Calculated properties

When a surface Mo atom (bonded to 10 Mo, and to Cl of the adsorbate; level with the adsorbate-free surface's top heavy atom; one of 2 alike) beside intact adsorbed AlCl3 on pristine Mo(110) (coverage = 0.89/nm2) is calculated with PBEsol ΔSCF on r2SCAN+rVV10 geometries (remark: its lab check passed, but had no case like this; at best metastable, as a reacted form is lower), the Mo 3d5/2 core-level binding energy (CLBE, Fermi-level reference, aligned to one measured peak) is 227.74 eV and the Mo 3d5/2 BE shift from the substrate signal is -0.15 eV.